Computed values

GLLB-SC predicts that CdBH₅ (C2/c, No. 15) (on the lattice of ZnBH5) has a hole effective mass (harmonic mean over directions) of 0.918 m_e.